Simulation summary

orthorhombic Al$_{2}$Ga$_{2}$PAs$_{3}$ (space group Pmm2, No. 25), As-site Te (Te$_{\mathrm{As}}$) (site 1 of 2), 1-in-12 replacement by GAM → theoretical max. energy gap near E$_{F}$ 1.392 eV, theoretical HOMO-LUMO energy gap ΔE$_{HL}$ 0.000 eV